First-principles data

CuGePSe [R3m] by HSE06 → density of states within about 0.4 eV of the Fermi level 0.070 states/eV per atom
AgC₄N₃ [Ima2], free-standing 2D crystal, 1 layer by rVV10 → hole mass (harmonic mean over directions) 1.268 m_e